Ba2RhPaO6 [Fm-3m] was studied in r²SCAN, where its total magnetic moment per atom equals 0.00 μ_B/atom.
Within r2SCAN+rVV10, SnBrF [#64] is found to have a formation energy of -1.65 eV per atom.